Calculated properties

- first intermediate in the aqueous cleavage of the Ge-O bond of Ge(GeH3)2(OH)-OGeH3 (a cluster model of germanium's native oxide) by H3PO4, 3 further explicit waters, etchant at 1 mol/L, associative path; at this point: adduct: ωB97M-V/SMD//B3LYP-D4 WBI of the Ge–O bond to the leaving group 0.72, IAO partial charge of the central Ge 0.86 e, charge of the departing O atom in the intrinsic atomic orbital basis -0.87 e
- aqueous Si-Ge scission with OH⁻ as the etching species (Si(GeH3)(SiH3)(OH)-GeH3 cluster for SiGe), associative attack at 1 molar etchant, with 3 more water molecules included explicitly: PBE0-D3(BJ)/SMD//B3LYP-D4 (remark: this method missed its lab check; the change with temperature is unreliable; ωB97M-V's barriers for Ge and SiGe are far above those from measured etch rates) lg(k/s⁻¹) per bond from Eyring theory at 80 °C and c(etchant) = 1 mol/L 2.9
- rutile (TiO2), Tc on the Ti site (Tc_{Ti}), total magnetization (μB): 3 for q = -2, 4 for q = -3: HSE06 (remark: depends on the cell's size; from an extrapolated curve; such values missed their lab check) lattice relaxation energy in charge state -2, starting from the relaxed structure of charge state -3 0.86 eV, Huang-Rhys parameter for charge state -2, from the relaxed geometry of charge state -3 20
- zinc-blende InP (F-43m, no. 216), W on the In site (W_{In}), lowest-energy structure taken separately for each charge: r2SCAN trace of the relaxation volume tensor for q = +1, EF at the VBM -7.4 Å^3, V_rel (q = +1, EF = CBM) 6.3 Å^3, formation energy shift per percent of tensile biaxial (001) strain, q = +1, at EF = EV 29 meV/%, strain coefficient of the formation energy for uniaxial stress along [110], tension positive, charge state q = +1, EF = VBM 14 meV/%